Simulation summary

Calculations on the reaction O-H* + CoCp(CO)2 → O-Co(CO)2* + CpH (CoCp(CO)2 = dicarbonyl(cyclopentadienyl)cobalt) at a full inhibitor layer of acetic acid (bound by AcOH + OH* → C2H3O2* + H2O; 3.4 per nm²), less one molecule per cell, on OH-terminated amorphous SiO2 (4.1 OH nm⁻²) (surface cell area 1.45 nm², p = 10 Pa) with transition-state theory on optB88-vdW//r2SCAN+rVV10 (remark: not checked against measurements; one patch of a glass that a learned potential made; the slab has a lower form; with estimated vibrations) yield a log10 k_fwd (k_fwd in s⁻¹, adsorbed reactant) at 250 °C of -5.5.
With r2SCAN+rVV10, we obtain for the reaction Mo(CO)6 → Mo(CO)5* + CO on hydroxylated monoclinic HfO2(-111) surface with 2.3 terminal and 2.3 bridging OH groups per nm² (surface cell area 1.31 nm²) (remark: not checked against measurements) a reaction energy from the separated reactants to the adsorbed products of -0.71 eV, an overall reaction energy, separated reactants to separated products of -0.06 eV and an energy required to desorb the gaseous product of 0.65 eV.